DFT results

## NbP (I41md), (110) surface, 14.2 Å film
GGA-PBE results
surface energy: 2.17 J/m²

## L11 PtCu (R-3m), (11-20) surface, 4.1 Å film
GGA-PBE results
surface energy: 1.93 J/m²

## ilmenite NiTiO3 (R-3), (0001) surface, 18.1 Å film
GGA-PBEsol results
remark: not the ground state
surface energy: 1.51 J/m²

## Ga3PAs2 (Imm2, #44), (100) surface, 7.9 Å thin film
GGA-PBEsol results
surface energy: 0.74 J/m²

## hafnium nickel tin half-Heusler, (110) surface, 8.6 Å thin film
MACE-MPA-0 (machine-learned potential) results
surface energy: 1.65 J/m²

## Cu2NbTi (P2/m, #10), (001) surface, 8.8 Å thin film
DFT-LDA results
remark: doubtful: it includes the strain energy of another functional's geometry
surface energy: 2.42 J/m²

## Cd2SSe (R-3m, #166), (11-20) surface, 5.9 Å thin film
GGA-PBE results
surface energy: 0.60 J/m²

## Al3As2Sb (I-4m2, #119), (100) surface, 6.3 Å thin film
GGA-PBEsol results
remark: doubtful: it includes the strain energy of another functional's geometry
surface energy: 0.75 J/m²